{"formula": "As2CaO6", "sg": "#162", "xc": "r²SCAN", "mean atomic volume [Å³/atom]": 11.5}
{"formula": "CSi3", "sg": "#156", "case": "biaxially strained by +1.2% in the (0001) plane", "xc": "r²SCAN", "mean atomic volume [Å³/atom]": 15.0}
{"formula": "TiV2NbO8", "sg": "Pm", "case": "-3% uniaxial strain along [001]", "xc": "PBEsol", "cell parameter a [angstrom]": 5.961, "b lattice parameter [angstrom]": 3.866, "unit-cell edge length c [angstrom]": 8.497, "theoretical density [g/cm3]": 3.143, "average nearest-neighbor distance [angstrom]": 1.839, "d_min(Nb–first shell) [angstrom]": 1.840}
{"formula": "stishovite (O2Si)", "xc": "PBE", "E_form [eV atom⁻¹]": -2.59, "measured": "formation enthalpy = -874.4 kJ/mol (stishovite, 298 K)"}
{"formula": "niobium titanium vanadium silicide NbTiV2Si4", "sg": "#47", "xc": "PBEsol", "electronic density of states near the Fermi level (within about 0.2 eV) [states/eV per atom]": 0.670}
{"formula": "GeSb2Se2Te2", "case": "freestanding sheet", "xc": "r2SCAN+rVV10", "calculated VBM–CBM gap [eV]": 0.45}
{"formula": "AgErOS", "sg": "#119", "xc": "HSE06", "maximum local spin moment [Bohr magnetons]": 2.965}
{"formula": "GeN4Si2", "sg": "#160", "case": "+3% strain along the [0001] axis, no transverse cell relaxation", "xc": "PBE", "strain-induced change in total energy [meV atom⁻¹]": 15.36, "uniaxial stress σ (positive in tension) [GPa]": 17.68}
{"formula": "intermetallic AuCu3Sn4", "sg": "#10", "case": "biaxially strained by +1% in the (001) plane", "xc": "WC", "electronic density of states near the Fermi level (within about 0.2 eV) [states/eV per atom]": 0.326}
{"formula": "sodium arsenide NaAs", "sg": "#123", "xc": "PBEsol", "remark": "without LO-TO splitting", "highest-frequency Γ mode without LO–TO splitting [1/cm]": 220}
{"formula": "TaMoS2Se2", "sg": "P3m1", "case": "+3% biaxial strain in the (0001) plane, other dimensions held", "xc": "PBE+D3(BJ)", "average nearest-neighbor distance [angstrom]": 2.513, "d_min(S–first shell) [angstrom]": 2.449, "maximum first-shell bond length around sulfur [angstrom]": 2.471}
{"formula": "tin silicide SnSi5", "sg": "#38", "xc": "PBE", "compression modulus [GPa]": 75}